First-principles data

Ba4Te3Se (space group Im-3m); MS2 (remark: doubtful: it includes the strain energy of another functional's geometry); alloy formation enthalpy from the Pm-3m parent compounds BaTe and BaSe 23.40 meV per atom
Ba4TeSe3 (space group Im-3m); WC (remark: doubtful: it includes the strain energy of another functional's geometry); alloy formation enthalpy from the Pm-3m parent compounds BaTe and BaSe 27.23 meV per atom